Relaxed structures from a DFT study of SF6 adsorbed on hydroxylated bixbyite In2O3(111), with 3.4 bridging OH per nm²

They can include metastable forms and reference structures, such as a clean host or a free molecule. Learned potentials proposed many of the starting structures, and made any amorphous part.

A slab (F6H12In48O78S), relaxed in r2SCAN+rVV10 with the first 49 atoms held:
145
Lattice="14.3236 0 0 -7.1618 12.4046 0 0 0 32" pbc="T T F"
H 4.276 0.312 5.001
H 11.913 3.546 5
H 5.291 8.563 5
H 0.086 6.326 5.257
H -1.729 9.163 5.256
H 1.632 9.319 5.257
O 4.125 0.157 5.938
O 12.12 3.493 5.937
O 5.232 8.755 5.94
O -0.043 6.332 6.211
O 1.694 9.202 6.211
O -1.659 9.272 6.21
O 3.449 5.996 6.622
O -3.696 6.417 6.621
O 0.241 12.394 6.621
O 8.838 3.029 6.812
O 5.363 3.233 6.812
O 7.277 6.14 6.812
O 10.528 0.131 6.859
O 2.008 3.218 6.858
O 8.942 9.053 6.859
In -1.904 5.331 7.169
In 3.492 8.091 7.17
In -1.595 11.385 7.169
In 3.666 1.933 7.328
In 7.031 1.986 7.265
In 10.812 2.209 7.328
In 9.084 5.096 7.264
In 5.364 5.319 7.264
In 7 8.26 7.328
In -0.003 8.269 7.389
In 1.7 5.216 7.525
In -3.497 8.32 7.525
In 1.79 11.269 7.525
In 0.347 2.245 7.673
In -5.394 10.978 7.673
In 5.04 11.583 7.672
O 1.87 0.644 7.817
O 12.826 1.298 7.816
O 6.782 10.46 7.818
O -0.257 4.351 8.133
O 3.517 10.007 8.134
O -3.268 10.448 8.133
O 5.279 0.783 8.196
O 11.002 4.181 8.196
O 5.197 7.437 8.195
O -1.653 7.294 8.305
O 1.667 7.327 8.305
O -0.021 10.185 8.306
O 7.312 2.247 9.328
O 5.448 4.944 9.327
O 8.717 5.21 9.327
O 10.55 1.842 9.525
O 3.479 2.343 9.525
O 7.448 8.216 9.525
O 1.941 4.881 9.69
O -3.907 8.279 9.69
O 1.959 11.645 9.69
O 0.29 2.02 9.848
O -5.56 11.139 9.848
O 5.262 11.646 9.848
In 2.056 0.873 10.167
In 5.415 1.283 10.205
In 12.535 1.344 10.167
In 10.5 4.048 10.205
In 5.563 7.07 10.204
In 6.887 10.184 10.168
In 0 4.137 10.312
In -3.581 10.332 10.312
In 3.574 10.337 10.312
In 7.159 4.134 10.365
In 8.758 1.198 10.461
In 3.818 4.217 10.462
In 1.785 6.925 10.454
In 8.902 6.986 10.461
In -2.059 7.392 10.455
In 0.267 10.489 10.455
O -0.295 6.248 10.77
O 1.893 9.025 10.769
O -1.606 9.532 10.77
O -1.935 3.385 10.947
O 5.193 9.037 10.946
O -3.266 12.383 10.946
O 6.875 0.05 11.13
O 10.839 5.929 11.13
O 3.765 6.423 11.129
O 5.598 3.041 11.376
O 8.886 3.328 11.376
O 6.994 6.032 11.376
O 12.645 0.939 12.312
O 1.65 0.978 12.312
O 7.181 10.482 12.312
O 9.13 0.844 12.464
O 0.265 3.944 12.49
O 3.326 4.072 12.464
O 9.023 7.484 12.464
O -3.881 10.198 12.491
O 3.608 10.662 12.491
O 1.49 6.977 12.795
O -1.866 7.621 12.795
O 0.37 10.206 12.795
In -0.348 6.031 12.949
In 2.108 9.086 12.949
In -1.767 9.686 12.949
In -1.696 3.052 13.108
In 5.362 9.409 13.108
In -3.673 12.343 13.108
In 7.159 12.403 13.207
In 7.328 0.002 13.323
In 3.499 6.053 13.323
In 10.653 6.345 13.323
In 8.962 2.952 13.449
In 5.235 3.163 13.449
In 7.282 6.286 13.449
In 10.832 0.173 13.463
In 1.893 2.932 13.463
In 8.753 9.295 13.463
O -2.006 5.053 13.772
O 3.785 8.14 13.772
O -1.785 11.611 13.771
O 7.052 2.118 13.893
O 8.958 5.048 13.893
O 5.468 5.234 13.893
O 3.675 1.837 14.043
O 10.89 2.265 14.043
O 6.913 8.299 14.044
O 0.03 1.939 14.401
O -5.5 11.404 14.401
O 5.462 11.461 14.401
O 2.172 4.787 14.701
O -4.103 8.126 14.702
O 1.925 11.888 14.703
H -0.109 1.948 15.354
H 5.524 11.336 15.354
H -5.423 11.521 15.353
H 2.393 4.732 15.635
H -4.266 7.96 15.635
H 1.861 12.115 15.635
F -0.528 7.137 15.689
F 1.296 8.424 15.691
F -0.73 9.36 15.688
S 0.011 8.307 16.602
F 0.754 7.259 17.506
F -1.27 8.188 17.503
F 0.547 9.476 17.505

A slab (F6H12In48O78S), relaxed in r2SCAN+rVV10 with the first 49 atoms held:
145
Lattice="14.3236 0 0 -7.1618 12.4046 0 0 0 32" pbc="T T F"
H 4.276 0.312 5.001
H 11.913 3.546 5
H 5.291 8.563 5
H 0.086 6.326 5.257
H -1.729 9.163 5.256
H 1.632 9.319 5.257
O 4.125 0.157 5.938
O 12.12 3.493 5.937
O 5.232 8.755 5.94
O -0.043 6.332 6.211
O 1.694 9.202 6.211
O -1.659 9.272 6.21
O 3.449 5.996 6.622
O -3.696 6.417 6.621
O 0.241 12.394 6.621
O 8.838 3.029 6.812
O 5.363 3.233 6.812
O 7.277 6.14 6.812
O 10.528 0.131 6.859
O 2.008 3.218 6.858
O 8.942 9.053 6.859
In -1.904 5.331 7.169
In 3.492 8.091 7.17
In -1.595 11.385 7.169
In 3.666 1.933 7.328
In 7.031 1.986 7.265
In 10.812 2.209 7.328
In 9.084 5.096 7.264
In 5.364 5.319 7.264
In 7 8.26 7.328
In -0.003 8.269 7.389
In 1.7 5.216 7.525
In -3.497 8.32 7.525
In 1.79 11.269 7.525
In 0.347 2.245 7.673
In -5.394 10.978 7.673
In 5.04 11.583 7.672
O 1.87 0.644 7.817
O 12.826 1.298 7.816
O 6.782 10.46 7.818
O -0.257 4.351 8.133
O 3.517 10.007 8.134
O -3.268 10.448 8.133
O 5.279 0.783 8.196
O 11.002 4.181 8.196
O 5.197 7.437 8.195
O -1.653 7.294 8.305
O 1.667 7.327 8.305
O -0.021 10.185 8.306
O 7.313 2.249 9.327
O 5.447 4.946 9.328
O 8.718 5.211 9.327
O 10.551 1.843 9.525
O 3.479 2.343 9.525
O 7.448 8.217 9.525
O 1.941 4.882 9.69
O -3.908 8.279 9.689
O 1.959 11.645 9.69
O 0.291 2.021 9.848
O -5.56 11.139 9.848
O 5.262 11.646 9.848
In 2.056 0.872 10.169
In 5.414 1.285 10.205
In 12.535 1.345 10.168
In 10.502 4.049 10.206
In 5.561 7.071 10.205
In 6.887 10.184 10.169
In 0 4.138 10.314
In -3.581 10.332 10.313
In 3.574 10.336 10.313
In 7.16 4.135 10.365
In 8.758 1.199 10.461
In 3.818 4.217 10.462
In 1.786 6.925 10.456
In 8.902 6.987 10.461
In -2.059 7.392 10.455
In 0.268 10.489 10.456
O -0.293 6.251 10.774
O 1.896 9.022 10.771
O -1.606 9.53 10.771
O -1.934 3.385 10.947
O 5.193 9.037 10.948
O -3.265 12.383 10.948
O 6.874 0.054 11.128
O 10.84 5.931 11.13
O 3.763 6.423 11.133
O 5.598 3.043 11.375
O 8.887 3.329 11.376
O 6.993 6.033 11.376
O 12.647 0.939 12.313
O 1.65 0.978 12.314
O 7.182 10.482 12.314
O 9.131 0.847 12.463
O 0.266 3.946 12.494
O 3.325 4.071 12.463
O 9.021 7.485 12.464
O -3.879 10.198 12.492
O 3.609 10.662 12.49
O 1.488 6.979 12.811
O -1.865 7.622 12.806
O 0.373 10.216 12.774
In -1.763 9.687 12.95
In -0.352 6.031 12.954
In 2.107 9.089 12.95
In -1.696 3.05 13.109
In 5.36 9.41 13.11
In -3.671 12.34 13.11
In 7.16 12.403 13.212
In 7.328 0.005 13.32
In 3.496 6.052 13.327
In 10.65 6.344 13.325
In 8.962 2.951 13.448
In 5.235 3.165 13.448
In 7.281 6.286 13.449
In 10.832 0.172 13.464
In 1.895 2.929 13.464
In 8.752 9.295 13.465
O -2.013 5.05 13.769
O 3.781 8.142 13.778
O -1.781 11.607 13.779
O 7.052 2.119 13.891
O 8.956 5.048 13.892
O 5.467 5.235 13.893
O 3.679 1.834 14.04
O 10.889 2.263 14.044
O 6.911 8.298 14.042
O 0.03 1.938 14.404
O -5.498 11.405 14.405
O 5.462 11.46 14.405
O 2.186 4.772 14.711
O -4.11 8.122 14.704
O 1.924 11.886 14.699
F 0.116 8.861 15.308
H -0.109 1.95 15.357
H 5.522 11.335 15.358
H -5.419 11.519 15.358
H 2.424 4.711 15.64
H -4.256 7.961 15.64
H 1.856 12.095 15.635
F -0.35 6.724 15.774
F 1.654 7.569 16.267
S 0.173 7.959 16.613
F -1.313 8.354 16.94
F 0.685 9.193 17.44
F 0.226 7.06 17.9

A slab (F6H12In48O78S), relaxed in r2SCAN+rVV10 with the first 49 atoms held:
145
Lattice="14.3236 0 0 -7.1618 12.4046 0 0 0 32" pbc="T T F"
H 4.276 0.312 5.001
H 11.913 3.546 5
H 5.291 8.563 5
H 0.086 6.326 5.257
H -1.729 9.163 5.256
H 1.632 9.319 5.257
O 4.125 0.157 5.938
O 12.12 3.493 5.937
O 5.232 8.755 5.94
O -0.043 6.332 6.211
O 1.694 9.202 6.211
O -1.659 9.272 6.21
O 3.449 5.996 6.622
O -3.696 6.417 6.621
O 0.241 12.394 6.621
O 8.838 3.029 6.812
O 5.363 3.233 6.812
O 7.277 6.14 6.812
O 10.528 0.131 6.859
O 2.008 3.218 6.858
O 8.942 9.053 6.859
In -1.904 5.331 7.169
In 3.492 8.091 7.17
In -1.595 11.385 7.169
In 3.666 1.933 7.328
In 7.031 1.986 7.265
In 10.812 2.209 7.328
In 9.084 5.096 7.264
In 5.364 5.319 7.264
In 7 8.26 7.328
In -0.003 8.269 7.389
In 1.7 5.216 7.525
In -3.497 8.32 7.525
In 1.79 11.269 7.525
In 0.347 2.245 7.673
In -5.394 10.978 7.673
In 5.04 11.583 7.672
O 1.87 0.644 7.817
O 12.826 1.298 7.816
O 6.782 10.46 7.818
O -0.257 4.351 8.133
O 3.517 10.007 8.134
O -3.268 10.448 8.133
O 5.279 0.783 8.196
O 11.002 4.181 8.196
O 5.197 7.437 8.195
O -1.653 7.294 8.305
O 1.667 7.327 8.305
O -0.021 10.185 8.306
O 7.312 2.245 9.328
O 5.448 4.945 9.328
O 8.716 5.21 9.327
O 10.55 1.843 9.525
O 3.479 2.343 9.525
O 7.448 8.216 9.525
O 1.941 4.881 9.689
O -3.907 8.28 9.69
O 1.959 11.646 9.69
O 0.29 2.021 9.848
O -5.56 11.14 9.848
O 5.262 11.647 9.848
In 2.057 0.873 10.168
In 5.415 1.282 10.206
In 12.535 1.345 10.168
In 10.5 4.047 10.205
In 5.562 7.071 10.205
In 6.887 10.185 10.167
In 0 4.138 10.312
In -3.58 10.333 10.312
In 3.574 10.337 10.314
In 7.158 4.134 10.366
In 8.758 1.198 10.463
In 3.818 4.217 10.462
In 1.785 6.926 10.454
In 8.902 6.986 10.461
In -2.06 7.392 10.455
In 0.267 10.489 10.456
O -0.292 6.249 10.771
O 1.891 9.027 10.774
O -1.604 9.536 10.771
O -1.934 3.386 10.948
O 5.193 9.038 10.947
O -3.265 12.384 10.948
O 6.875 0.048 11.134
O 10.836 5.927 11.128
O 3.763 6.424 11.13
O 5.598 3.041 11.376
O 8.885 3.328 11.376
O 6.993 6.033 11.376
O 12.647 0.941 12.313
O 1.651 0.98 12.313
O 7.183 10.483 12.312
O 9.131 0.845 12.464
O 0.266 3.946 12.491
O 3.326 4.072 12.465
O 9.022 7.485 12.464
O -3.881 10.2 12.489
O 3.608 10.663 12.493
O 1.49 6.98 12.803
O -1.874 7.62 12.775
O 0.369 10.204 12.811
In -0.348 6.034 12.95
In 2.111 9.086 12.953
In -1.768 9.685 12.951
In -1.694 3.056 13.11
In 5.364 9.411 13.108
In -3.672 12.343 13.11
In 14.322 0 13.209
In 7.33 0.002 13.328
In 3.5 6.053 13.325
In 10.652 6.345 13.32
In 8.961 2.952 13.448
In 5.236 3.164 13.449
In 7.282 6.287 13.449
In 10.835 0.176 13.464
In 1.893 2.933 13.464
In 8.754 9.296 13.463
O -2.003 5.059 13.779
O 3.79 8.138 13.769
O -1.785 11.608 13.778
O 7.053 2.118 13.894
O 8.959 5.049 13.892
O 5.47 5.234 13.893
O 3.677 1.837 14.043
O 10.891 2.269 14.041
O 6.916 8.3 14.044
O 0.03 1.94 14.404
O -5.499 11.407 14.403
O 5.465 11.462 14.403
O 2.172 4.788 14.701
O -4.093 8.133 14.696
O 1.933 11.91 14.71
F -0.562 8.048 15.323
H -0.108 1.949 15.356
H 5.527 11.337 15.356
H -5.422 11.523 15.356
H 2.376 4.744 15.64
H -4.234 7.976 15.634
H 1.869 12.142 15.641
F 1.515 8.742 15.771
F -0.229 10.058 16.214
S 0.184 8.597 16.611
F 0.594 7.128 16.99
F -1.142 8.443 17.44
F 0.929 9.142 17.882
